formula, symmetry, system, method, remark, result
silicon (100) surface in the 2×1 reconstruction with one hydrogen atom bonded to each dimer atom, -, "In atom (in CH3In; bonded to C, and to 2 Si of the surface) of reacted InMe3 (split into CH3In (on Si) and 2 × CH3 (on Si)), adsorbed at an areal density of 0.85/nm²", PBEsol ΔSCF on r²SCAN+rVV10 geometries, not checked against measurements; other products may be lower, "BE(In 3d5/2) − BE(In 3d5/2, In bonded to 3 C in gaseous InMe3) -1.47 eV"
"clean, distorted cubic TaN(100) surface", -, "C atom (bonded to 3 H and C; one of 2 alike) of intact adsorbed acetylacetone (enol), adsorbed at an areal density of 0.65/nm²", r²SCAN+rVV10, "the thin slab distorts; the surface is metastable, as it has a lower form; at best metastable, as a reacted form is lower", distance from C to its nearest bonded H neighbour 1.09 angstrom; distance from C to its farthest bonded H neighbor 1.10 angstrom; r(C-C) 1.52 angstrom; Δz above the uppermost heavy atom of the adsorbate-free surface 2.6 angstrom
"amorphous multicomponent oxide with In, Ga and Zn cations in a mole ratio of 4:2:3", -, "Ga atom (bonded to 5 O; 4.00 Å from the defect) at interstitial H (charge -1; as a hydroxyl; nearest metals Zn at 2.3 Å, Ga at 2.3 Å, Zn at 2.6 Å, Zn at 2.7 Å and In at 2.7 Å)", DFT (r2SCAN), "such values missed their lab check; a learned potential made the glass; metals trap two of the electrons, and in HSE06 such forms are almost never as stable as charge +1", C_Q (e²qQ/h) of ⁷¹Ga 15.3 MHz; electric field gradient asymmetry parameter 0.29
InGaZnO₄, P2/m, "lithium incorporated on the zinc sublattice neighboring the oxygen vacancy (Li_{Zn}–V_{O}), Ga and Zn ordered in rows, charge 0, spin 1/2, on the O site with 3 In and 1 Zn at a mean 2.12 Å, about Cs symmetry, nucleus: O with 1 Ga at 1.98 Å and 3 In at 2.19 to 2.23 Å, 2.19 Å from the atom with the most spin, mean of 2 alike", DD-PBE0 on HSE06 geometries, this charge is never the stable one, ¹⁷O Fermi contact term -79.8 MHz; b(¹⁷O) in A∥ = a + 2b -9.88 MHz; ¹⁷O quadrupolar coupling constant CQ -1.70 MHz; spin density integrated over the atom's Voronoi cell 0.067 electrons
HfZrO4, Pc, "interstitial H next to interstitial H, polar orthorhombic phase, Hf and Zr in alternate (001) planes, charge -1, spin 1/2, about C1 symmetry, nucleus: Zr with 1 H at 2.10 Å and 7 O at 2.10 to 2.37 Å, with the most spin", r²SCAN on HSE06 geometries, not checked against measurements; this charge is never the stable one, CQ(⁹¹Zr) 29.5 MHz
gas-phase reaction CrI3 → CrI2 + I, -, -, a collision-limit estimate on ωB97M-V//PBE0-D3(BJ), not checked against measurements, log10 of the upper limit to the high-pressure-limit rate constant (s⁻¹) at 200 °C 3.2; log10 of the upper limit to the high-pressure-limit rate constant (s⁻¹) at 300 °C 5.6; log10 of the upper limit to the high-pressure-limit rate constant (s⁻¹) at 400 °C 7.2
polar tetragonal (P4mm) BaTiO₃(001) slab between the (001) faces of two short-circuited iridium electrodes, -, "17 cation planes thick, ending in BaO, fcc Ir strained to fit the film, abrupt single-domain model", PBEsol on r²SCAN+rVV10 geometries, "the same calculation in HSE06 missed its lab check; carriers spilled into the film in r2SCAN+rVV10, so barriers and fields reflect a pinned band edge, not the interface", n-type Schottky barrier with polarisation pointing away from the interface -0.30 eV; conduction-band offset from the electrode Fermi level (P toward the interface) 0.60 eV; hole Schottky barrier height with polarization pointing away from the interface 2.14 eV; EF − EV at the interface that the polarisation points towards 1.24 eV
an O vacancy holding one H in amorphous In-Ga-Zn oxide (In:Ga:Zn = 1:1:2), -, "charge -1, with H bonded to Ga at 1.66 Å, In at 2.15 Å, and 2.37 Å from the nearest O", DFT (r2SCAN), a learned potential made the glass; this method's wavenumbers just missed their lab check, highest harmonic vibrational frequency of H 1512 1/cm; H Bader charge -0.47 e
an isolated pair of neutral Sc and Au atoms, -, "lowest electronic state found, classical scattering by the repulsive part of the potential, by centre-of-mass energy", scalar-relativistic r²SCAN, not checked against measurements, momentum transfer cross-section σmt at a collision energy of 100 eV 4.33 Å²; momentum transfer cross-section σmt at a collision energy of 300 eV 2.76 Å²; momentum transfer cross-section σmt at a collision energy of 1000 eV 1.56 Å²; momentum transfer cross-section σmt at a collision energy of 3000 eV 0.828 Å²
"S-covered Mo(110) at a coverage of 10.7 S atoms/nm², starting from the clean surface", -, "reaction S(g) → S(surface), 0.84 nm² supercell", rev-vdW-DF2//r²SCAN+rVV10, r2SCAN+rVV10 missed its lab check, "integral reaction energy at this coverage, averaged from zero coverage -5.57 eV"
RhAl, Pm3̄m, "unsupported (110) film with a thickness of 2.95 nm, made, number of atomic layers: 14, T: 300 K, transport axis: [11̄0]", DFT (r2SCAN), not checked against measurements, Sharvin conductance per unit width with EF shifted by -0.2 eV 13.1 G₀/nm; Sharvin conductance per unit width with EF shifted by -0.1 eV 13.1 G₀/nm; Sharvin conductance per unit width with EF shifted by +0.1 eV 14.5 G₀/nm; Sharvin conductance per unit width with EF shifted by +0.2 eV 16.6 G₀/nm
substrate-free 1L-WSi₂N₄ with one adsorbed O atom, -, -, rev-vdW-DF2, not checked against measurements, "defect formation energy in the neutral charge state, with the chemical potential set by O₂ gas 0.27 eV"